Calculated properties

compound & symmetry & functional & result \\
\hline
sodium niobate (NaNbO₃) & No. 7 & r2SCAN & high-frequency relative permittivity 4.86; lowest optical phonon frequency ω_opt(Γ) 69 1/cm; frequency of the highest optical mode at the Γ point (LO–TO splitting included) 917 1/cm; mean infrared-active phonon frequency 112 1/cm \\
V2W2O11 & P-1 & r2SCAN+U & high-frequency relative permittivity 5.45; lowest optic-mode frequency ω_opt,min 34 1/cm; frequency of the highest optical mode at the Γ point (LO–TO splitting included) 1076 1/cm; maximum refractive index n over all polarization directions 2.51; max. principal BEC of W 11.02 e \\
sodium ferrate (Na₂FeO₄) & No. 63 & PBEsol+U & high-frequency relative permittivity 3.46; lowest optic-mode frequency ω_opt,min -40 1/cm; frequency of the highest optical mode at the Γ point (LO–TO splitting included) 916 1/cm \\
MoAl2As2S2 & R3m & r2SCAN & high-frequency relative permittivity 9.94; lowest optic-mode frequency ω_opt,min 57 1/cm; frequency of the highest optical mode at the Γ point (LO–TO splitting included) 498 1/cm; maximum refractive index n over all polarization directions 3.48; mean Born effective charge Z* of molybdenum -2.70 e \\